{"compound": "Zr2PbBaO6", "space_group": "P4/mmm", "method": "MS2", "remark": "doubtful: it includes the strain energy of another functional's geometry", "enthalpy of formation [eV per atom]": -2.94}
{"compound": "CoRb2Ge2O6", "space_group": "C222_1", "method": "PBE+U", "enthalpy of formation [eV per atom]": -2.02}
{"compound": "Ni3Sb", "space_group": "Pm-3m", "method": "GGA-PBE", "enthalpy of formation [eV per atom]": -0.13, "experiment": "Ni3Sb (δ, Pmmn): formation enthalpy -0.195 eV/atom"}
{"compound": "RbO", "space_group": "Fm-3m", "method": "MACE-MPA-0 (machine-learned potential)", "enthalpy of formation [eV per atom]": -0.74, "experiment": "Rb2O2 (Immm): formation enthalpy -118.1 kcal/mol"}
{"compound": "Bi3Ca5", "space_group": "P6_3/mcm", "method": "GGA-PBEsol", "enthalpy of formation [eV per atom]": -0.90}
{"compound": "AlIn", "space_group": "Pm-3m", "method": "PET-OMat-S (machine-learned potential)", "enthalpy of formation [eV per atom]": 0.24}
{"compound": "Pt6Ge2Si", "space_group": "P-62m", "method": "GGA-PBE", "enthalpy of formation [eV per atom]": -0.41}
{"compound": "Ga2InSb3", "space_group": "P3m1", "method": "PET-OMat-S (machine-learned potential)", "enthalpy of formation [eV per atom]": -0.11}
{"compound": "GaYScN3", "space_group": "P3m1", "method": "PET-OMAD-S (machine-learned potential)", "enthalpy of formation [eV per atom]": -1.31}
{"compound": "B1 YN", "method": "PBEsol+SOC", "remark": "doubtful: it includes the strain energy of another functional's geometry", "enthalpy of formation [eV per atom]": -1.88, "experiment": "formation enthalpy -299.2 kJ/mol (cubic, 298 K)"}
{"compound": "Zn4GeSiO8", "space_group": "I-4", "method": "rev-vdW-DF2", "remark": "doubtful: it includes the strain energy of another functional's geometry", "enthalpy of formation [eV per atom]": -1.93}
{"compound": "NbInPb2O6", "space_group": "P4/mmm", "method": "LDA", "enthalpy of formation [eV per atom]": -2.06}
{"compound": "AlGaAsSb", "space_group": "R3m", "method": "MACE-MPA-0 (machine-learned potential)", "enthalpy of formation [eV per atom]": -0.24}
{"compound": "Tl3AsO3", "space_group": "R3m", "method": "SevenNet-l3i5 (machine-learned potential)", "enthalpy of formation [eV per atom]": -0.88}
{"compound": "Fe2CaGeO6", "space_group": "C2", "method": "PBE+U", "enthalpy of formation [eV per atom]": -2.22}
{"compound": "Zn6SSe5", "space_group": "P3m1", "method": "PET-OMat-S (machine-learned potential)", "enthalpy of formation [eV per atom]": -0.72}
{"compound": "TaW3Si8", "space_group": "P2/m", "method": "LDA", "remark": "doubtful: it includes the strain energy of another functional's geometry", "enthalpy of formation [eV per atom]": -0.47}
{"compound": "ordered PtGe0.25Si0.75", "space_group": "Pm", "method": "WC", "remark": "doubtful: it includes the strain energy of another functional's geometry", "enthalpy of formation [eV per atom]": -0.63}
{"compound": "Bi3TiAl2O9", "space_group": "P4/mmm", "method": "r²SCAN", "remark": "doubtful: it includes the strain energy of another functional's geometry", "enthalpy of formation [eV per atom]": -2.21}
{"compound": "Cu3LiO2", "space_group": "Pn-3m", "method": "MACE-MPA-0 (machine-learned potential)", "enthalpy of formation [eV per atom]": -0.46}
{"compound": "Co2Ti", "space_group": "P6_3/mmc", "method": "PET-OMat-S (machine-learned potential)", "enthalpy of formation [eV per atom]": -0.31}
{"compound": "V2C", "space_group": "Fd-3m", "method": "LDA", "enthalpy of formation [eV per atom]": -0.42, "experiment": "V2C (β, hexagonal, P63/mmc): formation enthalpy -147.4 kJ/mol (298 K)"}
{"compound": "NaNbNCl", "space_group": "P-6m2", "method": "GGA-PBE", "remark": "doubtful: it includes the strain energy of another functional's geometry", "enthalpy of formation [eV per atom]": -0.70}
{"compound": "HgPt3O6", "space_group": "Cmmm", "method": "r²SCAN", "enthalpy of formation [eV per atom]": -0.64}